{"formula": "MgZnSn2Sb4", "sg": "I-4", "xc": "r²SCAN+rVV10", "lattice thermal conductivity along a at 300 K by the Boltzmann equation in r2SCAN [W/(m K)]": 8.20, "lattice thermal conductivity along b at 300 K by the Boltzmann equation in r2SCAN [W/(m K)]": 8.20, "lattice thermal conductivity along c at 300 K by the Boltzmann equation in r2SCAN [W/(m K)]": 7.99, "free path beyond which half of the heat is carried at 300 K by the Boltzmann equation in r2SCAN [nm]": 226.7, "mean lattice thermal conductivity with one isotope of each element at 300 K by the Boltzmann equation in r2SCAN [W/(m K)]": 8.27, "share of the heat-carrying phonons' scattering that is by four-phonon collisions at 300 K by the Boltzmann equation in r2SCAN [%]": 19.1}
{"formula": "Y₆BeSe₅", "sg": "C2/m, No. 12", "xc": "r2SCAN", "density [g/cm³]": 5.41, "energy above competing phases [meV/atom]": -23, "cohesive energy [eV/atom]": 5.18, "states at Fermi level [per eV per atom]": 0.33}
{"formula": "HfO₂", "sg": "Pca2₁, No. 29", "case": "(111) slab", "xc": "r²SCAN+rVV10", "surface energy [J/m2]": 1.70}
{"formula": "HoBiO₃", "sg": "R3c, No. 161", "xc": "r2SCAN", "density [g/cm³]": 8.95, "energy above competing phases [meV/atom]": 61}
{"formula": "TlPaO₃", "sg": "Pm3̄m, No. 221", "xc": "HSE06, with r²SCAN's spin-orbit correction", "calculated band gap in the photodiode [eV]": 3.91}
{"formula": "SrBe3O4", "sg": "P-62c", "case": "temperature: 300, mass of: Sr, mass: 16.0", "xc": "Boltzmann equation in r²SCAN, with Sr's mass set to 16", "mean lattice thermal conductivity at 300 K by the Boltzmann equation in r2SCAN, with one element's mass changed [W/(m K)]": 11.95, "lattice thermal conductivity in its best direction at 300 K by the Boltzmann equation in r2SCAN, with one element's mass changed [W/(m K)]": 12.11, "lattice thermal conductivity in its worst direction at 300 K by the Boltzmann equation in r2SCAN, with one element's mass changed [W/(m K)]": 11.63, "ratio of the best direction's lattice thermal conductivity to the worst's at 300 K by the Boltzmann equation in r2SCAN, with one element's mass changed": 1.04, "mean lattice thermal conductivity with one isotope of each element at 300 K by the Boltzmann equation in r2SCAN, with one element's mass changed [W/(m K)]": 11.97, "mean width of the phonons, as a share of their frequency, at 300 K by the Boltzmann equation in r2SCAN, with one element's mass changed [%]": 1.77}
{"formula": "Cu2S3", "sg": "Fdd2", "xc": "an optimally tuned hybrid (PBE-based)", "tuned share of exact exchange at short range [%]": 23.6, "spread of the Wannier function that it's tuned on [Å²]": 1.96}
{"formula": "TaNiP₂", "sg": "Pnma, No. 62", "case": "(001) slab, NSP calculation", "xc": "r2SCAN", "work function [eV]": 5.26}